DFT results

compound; symmetry; case; method; remark; result
amorphous SiO2 with 4.1 OH per nm²; -; "reaction O-H* + HfCl4 → O-HfCl3* + HCl at a full inhibitor layer of butylphosphonic acid (bound by BuPO3H2 + OH* → PC4H10O3* + H2O; 3.4 per nm²), 1.45 nm² cell"; ωB97M-V//r2SCAN+rVV10; "not checked against measurements; one patch of a glass that a learned potential made; the separated products may be too high; the slab has a lower form"; reaction energy between isolated reactants and isolated products -0.43 eV
amorphous WO3 slab with a surface OH density of 4.1 per nm², modeling the native oxide on tungsten; -; "reaction O-[C3H9Si]* + HfCl4 → O-HfCl3* + [C3H9Si]Cl at a full inhibitor layer of (dimethylamino)trimethylsilane (bound by SiMe3(NMe2) + H* → SiC3H9* + C2H7N; 2.7 per nm²), 1.46 nm² cell, gas at 10 Pa"; transition-state theory on r2SCAN+rVV10; "not checked against measurements; from a constrained structure, not a true saddle; one patch of a glass that a learned potential made; with estimated vibrations"; "log10 of the first-order pre-exponential factor for reaction of the adsorbed species in s⁻¹ at 250 °C 11.8; log10 of the first-order rate constant for reaction of the adsorbed species, in s⁻¹, at 250 °C -7.0"
gas-phase reaction SnCl3(NHtBu) → SnCl3 + NHtBu; -; -; a collision-limit estimate on PBE0-D3(BJ); not checked against measurements; "log10 k∞ (s⁻¹), upper bound, 200 °C -9.5; log10 k∞ (s⁻¹), upper bound, 300 °C -4.3; log10 k∞ (s⁻¹), upper bound, 400 °C -0.7"
reaction CCHC* → CHC* + C* on Si-terminated HfSi(210) (axes b < c < a); -; -; rev-vdW-DF2; -; "breaking C–C bond length in the transition state 2.54 Å; magnitude of the TS imaginary frequency with the slab atoms held fixed 146 cm⁻¹; total net Bader charge of the adsorbed species in the TS geometry -3.01 e; ZPE(TS) − ZPE(reactant state) -0.08 eV"
InGaZnO4 in the amorphous phase; -; "H atom (neighbours Zn at 1.63 Å (which has 3 O), Ga at 1.73 Å (3 O); nearest O at 2.47 and 2.71 Å; H at 2.26 Å) at an O vacancy holding two H (charge 0; as two H on metals; the missing O was bonded to 2 Ga and 1 Zn; nearest metals Ga at 1.7 Å, Ga at 1.9 Å, Zn at 2.0 Å, Zn at 3.8 Å and In at 3.9 Å)"; DFT-r2SCAN; "such values missed their lab check, which had only other elements; a learned potential made the glass"; "²H quadrupole coupling constant C_Q 0.077 MHz; EFG asymmetry parameter η 0.23"
first transition state in the aqueous cleavage of the Sn-O bond of Sn(CH3)(OH)2-OSn(OH)2CH3 (a cluster model of a tin-oxo resist) by HF2⁻ with NH4⁺; -; "3 further explicit waters, etchant at 1 mol/L, its parts already together, a path on which the metal first binds the new group; at this point: Sn-F forms"; B3LYP-D4/C-PCM; -; "Sn–O_LG distance (LG: leaving group) 1.988 Å; imag. freq. (abs. value) 60 cm⁻¹; bond-forming Sn–F distance 3.221 Å; forming bond–leaving group bond angle 84 °"
diamond cubic Si; #227; Co on a lattice site, charge +1; DFT-r2SCAN; -; diagonal element of the isotropic on-site force-constant matrix of Co 13.2 eV/Å²
amorphous In-Ga-Zn oxide (In:Ga:Zn = 2:2:1); -; "O atom (bonded to 1 In, 1 Ga and 2 Zn; to 1 Ga and 2 Zn without the defect; 3.88 Å from the defect) at interstitial H (charge -1; as H on metal; nearest metals Zn at 1.6 Å, In at 1.9 Å, In at 3.0 Å, Zn at 3.3 Å and Zn at 3.3 Å)"; HSE06 on r2SCAN geometries; "such values missed their lab check; a learned potential made the glass; usually not the lowest form at this charge; includes a lasting rearrangement of the glass"; ¹⁷O quadrupolar coupling constant C_Q -2.86 MHz
dissociation of adsorbed Al(CH3)2Cl into adsorbed Al(CH3)Cl and CH3 on Al-terminated θ-CuAl2(001) with 2.2 preadsorbed acetylacetonate ligands per nm²; -; 1.83 nm² cell, acac: acetylacetonate; rev-vdW-DF2; "this method missed its lab check on clean surfaces' barriers; the layer has a lower arrangement that the search missed; the surface itself rearranges; it binds differently on the clean surface; the clean surface's cell may differ in width"; ΔΔE_TS (covered − clean, each vs. gas phase) 0.30 eV
interstitial hydrogen near the interfaces of SiO2 with the two polar faces of GaN; -; 3.6 Å into the amorphous SiO2 from interface 2, the N face, (000-1), of GaN against SiO2, bonded to 1 O at charge +1, bonded to 1 Ga at charge -1; HISS; "one site in one model; shallow levels aren't counted; includes a wider rearrangement of the stack"; "equilibrium trap charge state with the Fermi level at Ev of GaN 1 e; lowest-energy charge state with the Fermi level at the GaN CBM -1 e"
AlCl3 adsorbed on Cu(100), with half a layer of Cl in fourfold hollows (c(2×2)); -; coverage 0.99 per nm², intact; r2SCAN+rVV10; not checked against measurements; energy of adsorption from half an isolated Al2Cl6 molecule 0.02 eV
clean β-Si3N4(0001) surface; -; In atom (bonded to 3 N of the surface) of reacted InMe3 (split into In (on N) and 3 × CH3 (on Si)), coverage 0.67 per nm²; HSE06 ΔSCF on r2SCAN+rVV10 geometries; "its lab check passed, but had no case like this; the surface is metastable, as it has a lower form; its calibration, in a metal, may not carry over; other products may be lower"; In 3d5/2 binding energy (referenced to the vacuum level of the adsorbate-free surface, calibrated to one measured line) 451.11 eV
O_i near the a-HfO2/a-InGaZnO4 interface; -; 1.8 Å into the amorphous HfO2 from interface 1, bonded to 3 Hf at charge +2, bonded to 1 Ga + 2 Hf + 1 In at charge -2; TASK; "one site in one model; one charge is only metastable; the defect moves or rebonds away from this site; the same calculation in HSE06 missed its lab check"; thermodynamic charge-state transition energy (+1/0) measured from the valence band top of amorphous InGaZnO4 -0.13 eV
Ga-doped wurtzite Al0.67Sc0.33N with Ga on 8.33% of cation sites; -; (0001) film at -3% biaxial strain, one quasi-random Al28Sc16Ga4N48 cell, uniform polarization reversal through the layered hexagonal structure; DFT (LDA); "the same calculation in r2SCAN+rVV10 missed its lab check; real films switch at far lower fields"; "intrinsic switching field from the maximum slope of the energy path, forward 34.0 MV/cm; intrinsic coercive field from the maximum slope of the switching path, backward 34.4 MV/cm"
the product complex of the gas-phase reaction Zr(N(CH3)2)4 + Si(NH2)4 → Zr(NHSi(NH2)3)(N(CH3)2)3 + HN(CH3)2; -; "singlet; second reactant: a molecular model of an amino group; surface modeled: silicon nitride"; ωB97M-V//ωB97X-D3(BJ); not checked against measurements; enthalpy at 298 K with respect to the infinitely separated reactants -103.7 kJ mol⁻¹
single Cd atom on freestanding pristine monolayer 1H-WSe2; -; -; HSE06+rVV10 on r2SCAN+rVV10 geometries; the same calculation in r2SCAN+rVV10 missed its lab check; "E_sheet + E_free atom − E_sheet+atom at the most stable site 0.24 eV; transition-state energy for penetration relative to the free atom 5.50 eV"
wurtzite ZnO; P63mc; Cu on Zn's site next to a vacancy of Zn, charge -1, spin 1, about Cs symmetry, nucleus: Zn with 4 O at 1.95 to 2.03 Å, 3.22 Å from the atom with the most spin, mean of 2 alike; DFT-HSE06; -; "CQ(⁶⁷Zn) 10.3 MHz; EFG asymmetry parameter η 0.63; ∫(ρ↑ − ρ↓) dV over the atom's Voronoi cell 0.004 electrons; atomic s spin population ρs (PAW sphere) -0.001 electrons; integrated d spin density inside the atomic PAW sphere 0.006 electrons"
SiO2/Si(110); -; "O atom (bonded to 2 Si at 1.63 to 1.67 Å with an angle of 127°; 3.3 Å from the defect's centre; 0.9 Å into the amorphous SiO2 from the interface) at a Si dangling bond (backed by three Si, a centre of the Pb family) (charge 0; spin moment 1 μB; 0.9 Å into the Si from the interface) in a stack"; PBEsol ΔSCF on HSE06 geometries; "atoms' shifts narrowly missed their lab check; one small model of the interface; the mean of any spin-split line"; O 1s CLS vs. mean BE inside defect-free a-SiO2 -1.05 eV
a-Al2O3 with 7.2 F/nm²; -; reaction AlCl* + F* + HCl(g) → AlCl2* + HF(g) at a top Al atom (originally bonded to 2 O and 2 F), 1.11 nm² cell; rev-vdW-DF2//r2SCAN+rVV10; "not checked against measurements; a state may be metastable; one patch of a glass that a learned potential made; the surface is metastable, as it has a lower form"; reaction energy of the ligand uptake step 0.32 eV
the reaction CH2NCH* → CH2NC* + H* on Ni/Si-terminated NiSi(010) (axes b < a < c); -; -; harmonic transition-state theory on optB88-vdW//rev-vdW-DF2; the same calculation in rev-vdW-DF2 missed its lab check on barriers; "log10(k1/s⁻¹), forward step, T = 200 °C 1.2; log10(k1/s⁻¹), forward step, T = 300 °C 3.3; log10(k1/s⁻¹), forward step, T = 400 °C 4.9; log10 kb (s⁻¹ per site, unit coverages) at 300 °C 5.7"
the reaction cyclo[CH(SiCl)CHCHCHCH]* → cyclo[CH(Si)CHCHCHCH]* + Cl* on Si-terminated tetragonal MoSi2(112); -; -; optB88-vdW//rev-vdW-DF2; "the same calculation in rev-vdW-DF2 missed its lab check; the surface itself rearranges"; Ea from the adsorbed reactant 0.56 eV
the reaction Ru(cod)(CO)3* + O* → Ru(cod)(CO)2* + CO2* on Ru(0001); -; cod: 1,5-cyclooctadiene; harmonic transition-state theory on optB88-vdW//rev-vdW-DF2; "the same calculation in rev-vdW-DF2 missed its lab check on barriers; only an estimate, as no saddle converged"; log10 kb (s⁻¹ per site, unit coverages) at 300 °C 5.8
RuAl; #221; random substitution of aluminum by sulfur, 2.8 per 100 lattice sites, or 6% of the Al sites, atoms at rest, averaged over directions; r2SCAN + Kubo-Greenwood on PBEsol geometries; not checked against measurements; "ρ0 9.4 micro-ohm cm; concentration-normalised residual resistivity of the defects 3.3 μΩ cm per % of sites"
elementary step SiHF* + * → SiF* + H* on Mo(111); -; -; r2SCAN+rVV10//rev-vdW-DF2; the same calculation in rev-vdW-DF2 missed its lab check; Ea from the adsorbed reactant 0.13 eV
gas-phase dissociative ionization e⁻ + TiCl3(NHMe) → TiCl2(NHMe)⁺ + Cl + 2 e⁻; -; -; B2GP-PLYP-D3(BJ)//ωB97X-D3(BJ); not checked against measurements; thermochemical threshold Eth(0 K) 11.83 eV
Mo2C; #60; Cu solute, rich limits set by the pure elements or spontaneous vacancies, ignoring other compounds; PBEsol on r2SCAN geometries; not checked against measurements; "Mo-rich equilibrium activation enthalpy of interstitial diffusion, with its most stable site as the zero of energy 3.67 eV; C-rich equilibrium activation enthalpy of interstitial diffusion, with its most stable site as the zero of energy 3.97 eV"
Si(001)-(2×1)-Cl surface, one Ge atom located just below the surface reaction site; -; reaction H(g) + Cl* → HCl(g) (abstraction by a radical) at a surface Si atom, 2.36 nm² cell; HSE06-D3(BJ)//r2SCAN+rVV10 with a ωB97M-V cluster correction; not checked against measurements; "adsorption energy before reaction (negative if bound) 0.02 eV; energy of the separated products relative to the separated reactants -0.27 eV; reaction energy to the adsorbed product state, referenced to the separated reactants, before desorption -0.48 eV; energy needed to release the adsorbed product into the gas phase 0.22 eV"
m-HfO2 (-111) slab in vacuum (P21/c, 5 cation layers); -; with 1 × (3 O replaced by 2 N) on each face per 44 Å² cell; r2SCAN+rVV10; not checked against measurements; "average bond length d_avg of surface O coordinated to 4 metal atoms 2.18 Å; mean net Bader charge of surface O coordinated to 4 metal atoms -1.35 e"
reaction Rh(acac)(CO)2(g) + 3 NH3(g) → Rh(s) + 3 HCN(g) + 4 CO(g) + 13/2 H2(g); -; acac: acetylacetonate; rev-vdW-DF2; this method missed its lab check, putting depositions too far uphill; "ΔEel for the reaction 10.91 eV; free energy of reaction, ΔGr, at 200 °C and a partial pressure of 1 bar for each gas 2.98 eV; free energy of reaction, ΔGr, at 300 °C and a partial pressure of 1 bar for each gas 1.68 eV; free energy of reaction, ΔGr, at 400 °C and a partial pressure of 1 bar for each gas 0.38 eV"
electron-induced fragmentation of a free Te(SH) molecule into a singly charged tellurium cation, neutral SH and 2 outgoing electrons; -; -; PBE0-D3(BJ)//ωB97X-D3(BJ); not checked against measurements; thermochemical threshold Eth(0 K) 11.38 eV
gaseous Ni(MeCp)(allyl); -; name: (allyl)(methylcyclopentadienyl)nickel; ωB97X-D3(BJ); -; "length of the shortest bond between central Ni and ligand C 1.939 Å; longest center-to-ligand Ni–C distance 2.174 Å; MeCp-Ni-allyl angle 176 degrees"
2H-MoTe2; -; Ge atom occupying a Te lattice site, in the growth that favours it most, with chemical potentials relative to the elements of 0 eV for Ge and -0.19 eV for Te; r2SCAN+rVV10 with HSE06 band edges; not checked against measurements; "E_f(q = 0, EF = E_VBM) 1.47 eV; defect formation energy E^f for a mid-gap Fermi level 1.47 eV"